formula & space group & system & method & result & experiment \\
\hline
Cs$_{2}$RbF$_{3}$ (cesium rubidium fluoride) & I4/mmm, #139 & biaxially strained by +2.4% in the (110) plane, cell otherwise fixed & GGA-PBE & static ε$_{r}$ 14.8 & - \\
cubic SrTiO3 & Pm-3m & -1% uniaxial strain along [110] & GGA-PBEsol & minimum optical phonon frequency ω$_{min}$ at the Γ point (imaginary modes negative) -92.50 cm^-1; orientationally averaged electronic relative permittivity ε$_{r}$,∞ 6.371 & unstrained SrTiO3 (Pm-3m): electronic permittivity = 6.2 (from n squared) \\